According to r²SCAN, the La-Cu-Zn-Ga compound LaCuZn2Ga (space group Imm2) has a width of hyperbolic range of 0.00 eV and a mean interband ε2 from 800 to 2500 nm of 39.
According to r²SCAN, Sr3Cu3Zn2 (space group Cmcm) has a width of hyperbolic range of 0.00 eV and a mean interband ε2 from 800 to 2500 nm of 42.
According to r²SCAN, CaFeCuC (calcium iron copper carbide) (space group P4/nmm) has a width of hyperbolic range of 0.00 eV and a mean interband ε2 from 800 to 2500 nm of 39.
According to r²SCAN, the Zr-Ni-Zn compound ZrNi6Zn6 (space group Immm) has a width of hyperbolic range of 0.00 eV and a mean interband ε2 from 800 to 2500 nm of 54.